DFT results

Task: estimate the r2SCAN result for an O atom (bonded to 1 In, 2 Ga and 1 Zn; 2.57 Å from the defect) at interstitial H (charge -1; as H on metal; nearest metals Zn at 1.6 Å, Zn at 1.7 Å, Ga at 2.5 Å, Ga at 2.8 Å and In at 3.5 Å) in InGaZnO<sub>4</sub> in the amorphous phase (remark: not checked against measurements; a learned potential made the glass; usually not the lowest form at this charge; includes a lasting rearrangement of the glass; without the cell's charged background, about 0.2 eV higher per unit of positive charge; with the core hole its sign may differ).
Answer: initial-state contribution to the O 1s binding energy shift from the average over O atoms in the defect-free film 0.67 eV and initial-state O 1s core-level shift (CLS) from the same atom's binding energy in the pristine structure -0.13 eV

Task: estimate the HISS result for a-InGaZnO (In:Ga:Zn = 3:2:1) with one O atom replaced by N (at an O site with original Ga–O bonds of 1.85 and 1.97 Å and In–O bonds of 2.25 and 2.63 Å) (remark: a learned potential made the glass; not checked against measurements, and a related check on crystals missed; a single hole may be bound too weakly; one site in one model).
Answer: trap depth E<sub>c</sub> − E<sub>t</sub> (+/0) 1.84 eV and trap level E<sub>t</sub> − E<sub>v</sub> (+/0) 1.59 eV

Q: What does optB88-vdW//rev-vdW-DF2 give for the elementary step Ti(NH2)I4* → TiI4* + NH2* on TiN(100) with mixed N/Ti termination (remark: the same calculation in rev-vdW-DF2 missed its lab check; the top lies below the separated reactants or products)?
A: The activation energy (E<sub>a</sub>) relative to the adsorbed reactant state is 1.09 eV.

Q: What does r²SCAN-D4/SMD//B3LYP-D4 with no outer waters give for the aqueous conversion of [Ba(H2PO4)(H2O)8]⁺ (tricapped trigonal prismatic, singlet, ligand bound by 1 phosphoryl O, protonated at phosphoryl O ×2) to [Ba(H2PO4)(H2O)7]⁺ (square antiprismatic, singlet, ligand bound by 1 phosphoryl O, protonated at phosphoryl O ×2) (balanced by liquid water; ligand, in any protonation state: phosphate) (remark: not checked against measurements)?
A: The standard free energy change ΔG° at 25 °C is -5.1 kJ/mol.

Q: What does r2SCAN give for the anti-phase boundary on the (110) plane in cobalt aluminide (CoAl) (space group Pm-3m) (1/2[1-11] shift plus lateral slip off the ideal position, plane biaxially stretched by 2%) (remark: this method missed its lab check)?
A: The fault energy per unit area is 1229 mJ/m².

Task: estimate the rev-vdW-DF2 on r²SCAN+rVV10 geometries result for one triplet O2 molecule in Si<sub>2</sub>N<sub>2</sub>O glass (lowest-energy site in one cell, centered 3.23 Å from the nearest atom of the pristine glass, shortest O–O contact 3.07 Å) (remark: not checked against measurements; a learned potential made the glass; the search can miss sites where the gas takes an electron or reacts).
Answer: binding energy of the dissolved species in the host (free gas as zero, negative if bound) -0.32 eV

Task: estimate the PBEsol on r²SCAN geometries result for the N vacancy at the coherent twin boundary through the cations on (111) in ZrN (space group Fm-3m) (remark: not checked against measurements; the reference site may not be converged).
Answer: E<sub>seg</sub> at the site nearest the fault plane, negative for binding -0.006 eV

Q: What does PBEsol on r²SCAN geometries give for Mn on Rh's site at the intrinsic stacking fault on (111) in Rh (space group Fm-3m) (remark: not checked against measurements; this method finds another magnetic state)?
A: The E<sub>seg</sub> at the site nearest the fault plane, negative for binding is -0.089 eV.